Calculated properties

crystal	symmetry	system	method	remark	result	observed
MoSeTe	P-6m2	-	PBE+D3(BJ)	-	cell volume per atom 21.7 Å³ per atom	-
HfZr3O8	P-4m2	uniaxial ε_[001] = +3.6%, ε⊥ = 0	PBE	-	mean distance to the closest neighbouring atom 2.065 Å; smallest first-neighbour distance of oxygen 2.061 Å; largest O–ligand distance in the first coordination shell 2.067 Å	-
pyrochlore yttrium pyrogermanate	-	uniaxial ε_[111] = +2.4%, ε⊥ = 0	r2SCAN	-	mean distance to the closest neighbouring atom 1.987 Å; smallest first-neighbour distance of germanium 1.913 Å; largest Ge–ligand distance in the first coordination shell 1.953 Å	-
SrBaRhO4	I4mm	ε_biax = -2.4% in the (001) plane	PBEsol	doubtful	average DOS within approximately ±0.2 eV of the Fermi level 0.509 states/eV per atom; spin polarization near EF -19.78 %; maximum local spin moment 0.406 μB	-
SnGeSi4	P-1	[010] axis strained uniaxially by -1.5%	HSE03	-	calculated min. direct gap 1.253 eV	-
Sn2GeSi	R3m	[0001] axis strained uniaxially by -3%	LDA	-	calculated bandgap energy 0.00 eV	-
HfC	P63/mmc	-	PBEsol	-	D_calc 10.93 g/cm^3; mean distance to the closest neighbouring atom 2.203 Å; unit cell dimension a 3.815 Å; cell length c 4.595 Å; shortest distance between hafnium and a neighbouring atom 2.203 Å	HfC (rock salt, Fm-3m): density = 12.67 g/cm³ (theoretical density)
TiV2NbO8	Cmmm	-	MACE-MPA-0 (machine-learned potential)	without LO-TO splitting	highest-frequency Γ mode without LO–TO splitting 674 1/cm	-